First-principles data

Calculations on Hf2GeSiO8 in P-4m2 (+1% biaxial strain in the (001) plane) with PBEsol yield a hole effective mass mh* harmonically averaged over directions of 2.967 m₀, an energy relative to the unstrained structure of 1.948 meV atom⁻¹ and an avg. in-plane stress (+ = tension) of 2.885 GPa.

Calculations on monoclinic C10H8N2S2 in P2_1/c (at 4 GPa) with r2SCAN+D3(BJ) yield a hole effective mass mh* harmonically averaged over directions of 1.169 m₀.

Calculations on monoclinic Hf3Si2GeN8 in Cm (at 10 GPa) with LAK (remark: doubtful) yield a hole effective mass mh* harmonically averaged over directions of 0.782 m₀.

With r2SCAN, we obtain for trigonal PbCd5S4Se2 in P3m1 a hole effective mass mh* harmonically averaged over directions of 0.449 m₀.

With PBEsol+D3(BJ), we obtain for triclinic C11H24Cl6Al2Te2 in P-1 a hole effective mass mh* harmonically averaged over directions of 8.918 m₀.

Calculations on rhombohedral lithium aluminum selenide (LiAlSe2) in R3m with PBEsol yield a hole effective mass mh* harmonically averaged over directions of 0.629 m₀.

With rVV10, we obtain for monoclinic C6H6Se4 in P2_1 (at 2 GPa) (remark: doubtful) a hole effective mass mh* harmonically averaged over directions of 1.266 m₀.

With HSE06, we obtain for trigonal dicesium plutonium hexachloride (Cs2PuCl6) in P-3m1 a hole effective mass mh* harmonically averaged over directions of 2.840 m₀ and a largest atomic spin magnetic moment of 3.982 μ_B.

With r2SCAN, we obtain for rhombohedral CuGaSi2O6 in R3 (+1% biaxial strain in the (0001) plane) (remark: doubtful) a hole effective mass mh* harmonically averaged over directions of 4.402 m₀.

With vdW-DF-C09, we obtain for LiLa2CuO2S2 in P-4m2 a hole effective mass mh* harmonically averaged over directions of 0.740 m₀.

With MS-PBEl, we obtain for AlGa2N2P in Imm2 a hole effective mass mh* harmonically averaged over directions of 0.467 m₀.

With rVV10, we obtain for monoclinic C5H8Te3 in C2/c a hole effective mass mh* harmonically averaged over directions of 1.022 m₀.